Computed values

1. Ti(N(CH3)2)2Cl adsorbed on Si/Ti-terminated C54-TiSi2(131) (axes a < b < c): rev-vdW-DF2 closest Ti(ads)–Si(surf) contact 2.61 Å, shortest Ti-Ti bond length at the adsorbate/surface interface 3.04 Å, closest N(ads)–Ti(surf) contact 2.10 Å, longest intra-adsorbate Ti-N bond length 2.12 Å, longest intra-adsorbate C-N bond length 1.49 Å, d(Ti–Cl) in the adsorbate 2.27 Å